* diffusion of Fe along the Cu(111)–β-Si3N4(0001) coincidence boundary, commensurate 9:1 interface supercell, rotated 0°, Si3N4 strained -0.3%/-0.3%: RPBE (remark: the same calculation in r2SCAN missed its lab check; an idealized interface) ΔE_sub of Fe relative to the most stable Fe state there 0.00 eV, energy of the Fe–vacancy complex on Cu sites above the most stable Fe configuration there 0.56 eV, Fe interstitial(cy) energy relative to the Fe ground-state configuration there 0.29 eV